First-principles data

With HSE06@PBE, we obtain for a 2D sheet of thallium(I) oxide (-1.5% in-plane biaxial strain) an E<sub>vac</sub> − E<sub>VBM</sub> of 5.34 eV.

With DFT-PBE, we obtain for a sheet of TiS2 (on the lattice of TiSe2) an E<sub>vac</sub> − E<sub>VBM</sub> of 6.10 eV.

With PBE+D3, we obtain for a sheet of In2SeS (+4.8% uniaxial strain along a shortest lattice vector, other dimensions held) (remark: doubtful) an E<sub>vac</sub> − E<sub>VBM</sub> of 6.00 eV.

With DFT-r2SCAN, we obtain for a sheet of HfTiS6 (-1% biaxial strain in its plane) (remark: doubtful) an E<sub>vac</sub> − E<sub>VBM</sub> of 5.94 eV.